Calculated properties

We ran r2SCAN on monoclinic BiSr4O7 (P2_1, no. 4) and found that its effective mass of holes in a direction inclined at 6° to [101] is 3.2 m_e, its b-axis hole mass mh,b is 4.1 m_e and its effective mass of holes in a direction inclined at 9° to [10−1] is 16 m_e.